Computed values

amorphous InGaZnO4 with a low mass density of 4.75 g cm⁻³, O atom (of a hydroxyl; neighbours Ga at 2.04 Å (which has 5 O), In at 2.26 Å (5 O), In at 2.42 Å (6 O); H at 0.976 Å; 0.98 Å from the defect) at interstitial H (charge +1; as a hydroxyl; nearest metals Ga at 2.5 Å, In at 2.8 Å, In at 2.9 Å, In at 3.0 Å and In at 3.0 Å) | r²SCAN ΔSCF (remark: a learned potential made the glass; includes a lasting rearrangement of the glass; without the cell's charged background, about 0.2 eV higher per unit of positive charge) | O 1s core-level binding energy shift relative to the O average in the defect-free film: 1.25 eV
pristine Mo(110), C atom (bonded to 2 H and 2 C) of intact adsorbed EtCOOH, coverage 0.89 per nm² | PBEsol ΔSCF on r²SCAN+rVV10 geometries (remark: its lab check passed, but had no case like this) | binding energy E_b of the carbon 1s level with respect to the Fermi energy after calibration to one experimental line: 285.24 eV
gas-phase negative ion formation via e⁻ + RuH(PF3)3 → Ru(PF3)3 + H⁻ | PBE0-D3(BJ)//ωB97X-D3(BJ) (remark: not checked against measurements; a ground state's spin is unsure) | reaction threshold energy from thermochemistry at 0 K: 2.18 eV
gas-phase electron-impact dissociative ionization e + AlH(PH3) → Al(PH3)⁺ + H + 2e | PBE0-D3(BJ)//ωB97X-D3(BJ) (remark: not checked against measurements) | reaction threshold energy from thermochemistry at 0 K: 8.34 eV
graphene-supported Al_6 cluster, lowest form found, unreacted with the surface | PBEsol (remark: the same calculation in r2SCAN+rVV10 missed its lab check) | cluster binding energy per atom vs. separated adatoms on the surface (positive = bound): 0.97 eV | E_form per atom (vs. bulk metal): 1.57 eV | binding energy per atom relative to free atoms (positive = bound): 2.23 eV | fragmentation energy, N → 4 + 2 atoms, both fragments adsorbed: 3.67 eV | fragmentation energy, N → 3 + 3 atoms, both fragments adsorbed: 3.85 eV
LaNiIn4 in Cmcm, orthorhombic, r2SCAN structure, axes a < c < b | r²SCAN + Boltzmann transport with a constant mean free path (remark: this method missed its lab check; a component's sign depends on the scattering that is assumed) | initial slope dρ_H/dB of the ordinary Hall resistivity for B ∥ a at 295 K (negative if electron-like): -0.792 ×10⁻¹⁰ m³/C | weak-field ordinary Hall coefficient at 295 K with the magnetic field along the b axis: 3.63 ×10⁻¹⁰ m³/C | low-field ordinary Hall coeff. (295 K, B ∥ c, n-type negative): 4.09 ×10⁻¹⁰ m³/C | directional mean of the ordinary Hall coefficient for ω_cτ ≪ 1 at 295 K (R_H < 0 for electrons): 2.31 ×10⁻¹⁰ m³/C
the aqueous cleavage of the Ga-O bond of Ga(OH)2(H2O)-OSn(OH)3 (a cluster model of an oxide of In, Ga, Zn or Sn, such as IGZO or ITO) by acid hydrolysis with H3O⁺, 3 further explicit waters, etchant at 1 mol/L, hydrolysis | r²SCAN-D4/SMD//B3LYP-D4 (remark: this method missed its lab check; the metal has fewer neighbors than in many solids, so may react far more easily than its film; the metal may hold too few waters; ωB97M-V's barriers on metals are below measured ones; forms with a further bridge, which can be much lower, were left out) | Δ‡G at 25 °C (greatest increase from the reactants or any preceding local minimum): 47.4 kJ mol⁻¹ | log10 of the Eyring rate constant per bond (s⁻¹) at 25 °C and 1 M etchant: 4.5
Si3N4(0001) (β phase) covered by NH2 at 6.0 per nm² and NH at 6.0 per nm², etch step (*N)2(*NH)Si(NH2) + HBr(g) → (*N)2(*NH)SiBr + NH3(g) (HBr replacing NH2), 1.50 nm² cell | RPBE//r²SCAN+rVV10 (remark: r2SCAN+rVV10 missed its lab check on barriers; a higher saddle may lie on the way; the saddle covers only a later part of the step) | reaction barrier with respect to the path's starting point: 1.94 eV | TS energy relative to separated reactants: 1.21 eV